{"formula": "Si6CN7", "sg": "#6", "case": "two dopants in close proximity", "xc": "PBEsol+D3", "remark": "doubtful", "total spin magnetic moment of the cell [μB]": 2}
{"formula": "Sn2SiGe3(010) surface", "sg": "#8", "case": "slab thickness 8.5 Å, H-passivated", "xc": "DFT-PBEsol", "EA [eV]": 3.7}
{"formula": "Cd6S3TeSe2(10-10) surface", "sg": "#157", "case": "6.5 Å thin film", "xc": "DFT-PBE", "surface energy [J/m²]": 0.3}
{"formula": "AlIr", "sg": "#156", "case": "neutral Al-site vacancy (site 3 of 4), -3% biaxial strain in the (0001) plane, 32-atom supercell", "xc": "DFT-PBE", "density of states within about 0.4 eV of the Fermi energy [states/eV per atom]": 0.550}
{"formula": "AlIn2Sc3N6", "sg": "#99", "case": "neutral In-site vacancy (site 2 of 2), 48-atom supercell", "xc": "DFT-r2SCAN", "average outward relaxation of the first-neighbor shell around the defect [Å]": 0.041, "largest displacement magnitude among host-lattice atoms [Å]": 0.136}
{"formula": "wurtzite AlAs(11-20) surface", "sg": "#186", "case": "4.0 Å thin film", "xc": "DFT-PBE", "EA [eV]": 3.7, "experiment": "AlAs (zincblende, F-43m): electron affinity = 3.5 eV (298 K)"}
{"formula": "MoHfSi(010) surface", "sg": "#62", "case": "6.9 Å thin film", "xc": "MACE-MPA-0 (machine-learned potential)", "surface energy [J/m²]": 2.5}
{"formula": "In3PAsSb", "sg": "#8", "xc": "DFT-r2SCAN", "a [Å]": 19.03, "lattice parameter b [Å]": 4.374, "unit cell dimension c [Å]": 8.766, "mass density [g/cc]": 5.351, "avg. NN distance r_NN [Å]": 2.630, "conventional unit-cell parameter β [degrees]": 103.3}
{"formula": "MgGe2O5", "sg": "#2", "xc": "mBJ", "conduction-band effective mass [mₑ]": 0.42}
{"formula": "L10 CuNi(110) surface", "case": "6.9 Å thin film", "xc": "MEAM (force field)", "surface energy [J/m²]": 1.6}
{"formula": "antifluorite PtK2Br6(111) surface", "case": "12.2 Å thin film", "xc": "DFT-PBE", "avg. NN distance r_NN [Å]": 2.735, "film thickness measured between the outermost atomic centers [Å]": 9.008, "shortest nearest-neighbor distance [Å]": 2.501}
{"formula": "ordered W1.5Mo0.5AlN3", "sg": "#8", "xc": "DFT-PBE", "density of states within about 0.4 eV of the Fermi energy [states/eV per atom]": 0.270}
{"formula": "ordered GaSe0.75S0.25", "sg": "#156", "xc": "HSE06@PBE", "computed max. energy gap near E_F [eV]": 1.866, "computed HOMO-LUMO gap [eV]": 1.866}
{"formula": "NiCoFe2B4", "sg": "#6", "case": "Cu-on-Fe substitution (site 1 of 2), doped with 12.5% copper", "xc": "DFT-PBEsol", "density of states within about 0.4 eV of the Fermi energy [states/eV per atom]": 0.466, "degree of spin polarisation around E_F [%]": -7.63, "total spin magnetic moment of the cell [μB]": 0.916, "maximum site-projected spin moment [μB]": 0.517}
{"formula": "PtIrGe2(100) surface", "sg": "#31", "case": "9.1 Å thin film", "xc": "DFT (LDA)", "avg. NN distance r_NN [Å]": 2.429, "film thickness measured between the outermost atomic centers [Å]": 7.385, "shortest nearest-neighbor distance [Å]": 2.383}
{"formula": "NaAsH6", "sg": "#166", "xc": "PET-OMat-S (machine-learned potential)", "V/N [Å^3/atom]": 10}
{"formula": "Al2MgH8", "sg": "#164", "case": "2D sheet, thickness 1 layer", "xc": "r2SCAN+D3(BJ)", "E_f [eV atom⁻¹]": 0.0}
{"formula": "MoSi3C4", "sg": "#156", "case": "neutral Si antisite on the Mo site, 32-atom supercell, referenced to the pure elements", "xc": "MACE-MPA-0 (machine-learned potential)", "formation energy [eV]": 0.3}
{"formula": "ε-FeSi(001) surface", "case": "8.8 Å thin film", "xc": "DFT-r2SCAN", "remark": "doubtful", "avg. NN distance r_NN [Å]": 2.277, "film thickness measured between the outermost atomic centers [Å]": 7.372, "shortest nearest-neighbor distance [Å]": 2.254}
{"formula": "NiCoVSi3", "sg": "#160", "xc": "DFT-PBEsol", "a [Å]": 3.779, "unit cell dimension c [Å]": 18.76, "mass density [g/cc]": 5.429, "avg. NN distance r_NN [Å]": 2.311, "shortest nearest-neighbor distance [Å]": 2.296}
{"formula": "Hf6AgBi2", "sg": "P-62m", "xc": "WC", "density of states within about 0.4 eV of the Fermi energy [states/eV per atom]": 0.672}
{"formula": "ordered In0.5Al0.5N", "sg": "#122", "case": "neutral Al antisite on the In site, 32-atom supercell", "xc": "DFT-r2SCAN", "average outward relaxation of the first-neighbor shell around the defect [Å]": -0.194, "largest displacement magnitude among host-lattice atoms [Å]": 0.196}
{"formula": "TiVO4", "sg": "I-4m2", "case": "(100) surface, 3.8 Å film", "xc": "DFT-PBEsol", "remark": "doubtful: it includes the strain energy of another functional's geometry", "surface energy [J/m²]": 0.6}
{"formula": "ordered Cd0.25Zn0.75S0.75Se0.25", "sg": "#8", "case": "P-on-S substitution (site 2 of 6), doped with 8.33% phosphorus", "xc": "DFT-PBEsol", "a [Å]": 25.96, "lattice parameter b [Å]": 3.885, "unit cell dimension c [Å]": 6.777, "doped-site bond distance d_avg, averaged over the 4 nearest neighbours [Å]": 2.379, "ΔV/V (per-atom volumes) [%]": 0.040}